Calculated properties

DFT-PBEsol run on perovskite (BaTiO3)_8 containing 2 substitutional Hf at Ti positions, unstressed Cm phase, single quasi-random configuration, pseudocubic frame with a ≤ b ≤ c (remark: not checked against measurements; the cell is polar, so this may be a frozen ferroelectric's response; includes local shifts around the defects) finished: point-charge polarization with formal ionic charges = 20.9 μC/cm2
transition-state theory on r2SCAN+rVV10 run on a-TiO2 (4.1 OH/nm²), reaction [C2H5O]* + Hf(NMe2)4 → NMe2* + [C2H5O]Hf(NMe2)3 (Hf(NMe2)4 = tetrakis(dimethylamido)hafnium) at a full inhibitor layer of ethanol (bound by EtOH + OH* → C2H5O* + H2O; 4.1 per nm²), in-plane cell area 1.46 nm², pressure of the gas 10 Pa (remark: not checked against measurements; no saddle was found; one patch of a glass that a learned potential made; the adsorbed product is only the whole precursor, with a bridging ligand; the products lie above the transition state; with estimated vibrations) finished: log₁₀ of the net reaction rate per surface site (s⁻¹) at 150 °C, side reactions ignored = 3.6, log₁₀ of the net reaction rate per surface site (s⁻¹) at 250 °C, side reactions ignored = 3.8, log₁₀ of the net reaction rate per surface site (s⁻¹) at 350 °C, side reactions ignored = 3.7